| Crystal | Space group | Method | Mass per unit volume [g/cm3] | Nearest-neighbor distance averaged over all atoms [Å] | a-axis length [Å] | Cell parameter along the c axis [Å] | Mean bond length between the Ti site and its 2 nearest neighbours [Å] |
|---|---|---|---|---|---|---|---|
| rhombohedral TiB12C2 | R-3m, No. 166 | PBEsol | 2.936 | 1.668 | 5.551 | 12.82 | 1.932 |